Simulation summary

Task: estimate the DFT-PBEsol result for neutral Va_Zr in Zr₂PtGa₃ [P6₃/mmc, No. 194] (36 atoms per supercell).
Answer: density of states N(E) averaged over approximately EF ± 0.4 eV 0.699 states/eV per atom

Task: estimate the DFT-HSE06 result for I_Te (4-fold site) in V₄AgTe₈ [I4̄m2, No. 119] (1-in-16 replacement) (remark: doubtful: the cell isn't fully relaxed).
Answer: density of states N(E) averaged over approximately EF ± 0.4 eV 0.317 states/eV per atom, degree of spin polarisation around EF 13.63 %, total spin magnetic moment of the cell 14.8 μB and largest on-site spin moment 2.189 μB

Task: estimate the DFT-HSE06 result for Mn_Ni in Hf₄NiSi [I422, No. 97] (1-in-4 replacement) (remark: doubtful: the average over energy may be far from the value at the Fermi level itself, and can even change the other way).
Answer: density of states N(E) averaged over approximately EF ± 0.4 eV 0.684 states/eV per atom

Q: What does DFT-r2SCAN give for TaMo₃CN₃ [P3m1, No. 156]?
A: The density of states N(E) averaged over approximately EF ± 0.4 eV is 0.323 states/eV per atom.

Q: What does rev-vdW-DF2 give for TiNbWN₃ [P6̄, No. 174]?
A: The density of states N(E) averaged over approximately EF ± 0.4 eV is 0.090 states/eV per atom.

Task: estimate the v2-sregTM result for neutral Sn_Ti in TiMn₄Sn [F4̄3m, No. 216] (24 atoms per supercell).
Answer: density of states N(E) averaged over approximately EF ± 0.4 eV 1.097 states/eV per atom, degree of spin polarisation around EF 37.60 %, total spin magnetic moment of the cell 15.29 μB and largest on-site spin moment 1.094 μB

Task: estimate the TM result for neutral La_Mg (next to 4 La, 4 Mg and 6 Zn) in ordered Mg₁.₅Zn₁.₅La [R3m, No. 160] (32 atoms per supercell).
Answer: density of states N(E) averaged over approximately EF ± 0.4 eV 0.504 states/eV per atom

Q: What does DFT-HSE06 give for Ti₄CoNi [Cmmm, No. 65] (remark: doubtful: a missing or small moment may come from starting with too little spin, or none)?
A: The density of states N(E) averaged over approximately EF ± 0.4 eV is 0.533 states/eV per atom and the ΔE_mix vs. I4/mmm Ti₂Co and I4/mmm Ti₂Ni is 118.3 meV/atom.

Task: estimate the r2SCAN+rVV10 result for Pt2NiPdS8 [P-1].
Answer: density of states N(E) averaged over approximately EF ± 0.4 eV 0.243 states/eV per atom and ΔE_mix vs. C2/m PtNiS₄ and C2/m PtPdS₄ 2.097 meV/atom

Task: estimate the DFT-r2SCAN result for Ca₅Ag [C2/m, No. 12].
Answer: density of states N(E) averaged over approximately EF ± 0.4 eV 1.006 states/eV per atom

Q: What does DFT-r2SCAN give for Cd substituting for Cu (site 4 of 5) in Pt3AgCu8 [Pmmm] (1 in 32)?
A: The density of states N(E) averaged over approximately EF ± 0.4 eV is 0.386 states/eV per atom.

Q: What does DFT-PBEsol give for Ru_Si in Co₃Si [P6₃/mmc, No. 194] (1-in-6 replacement)?
A: The density of states N(E) averaged over approximately EF ± 0.4 eV is 1.371 states/eV per atom.

Q: What does MVS give for Y4AsSb3 [Cmmm]?
A: The density of states N(E) averaged over approximately EF ± 0.4 eV is 0.090 states/eV per atom.

Q: What does rVV10 give for Y_Hf in ordered Hf₀.₂₅Zr₀.₇₅S₀.₂₅Te₁.₇₅ [P3m1, No. 156] (1-in-4 replacement)?
A: The density of states N(E) averaged over approximately EF ± 0.4 eV is 0.288 states/eV per atom.

Task: estimate the DFT-HSE06 result for Si_As (4-fold site) in LaIrRhAs₂ [Cmme, No. 67] (1-in-12 replacement).
Answer: density of states N(E) averaged over approximately EF ± 0.4 eV 0.427 states/eV per atom

Task: estimate the DFT-r2SCAN result for a neutral Sc vacancy in Sc2C [R-3m] (36-atom cell).
Answer: density of states N(E) averaged over approximately EF ± 0.4 eV 0.624 states/eV per atom